First-principles data

CaGe2Si2 (P63/mmc, #194) by PBEsol → theoretical electronic band gap 0.00 eV